two-atom system of uncharged Ni and I in free space, vs. Ecm, classical scattering on the repulsive part of V(r), lowest state found; scalar-relativistic MP2 (remark: not checked against measurements); elastic momentum-transfer cross section Qm at 100 eV 4.28 Å²